trigonal S1 Se1 Te2 W2 (P3m1, No. 156), phosphorus dopant on a sulfur site, 1 in 4
functional: r2SCAN+D3(BJ)
substitution energy E_sub: 1.4 eV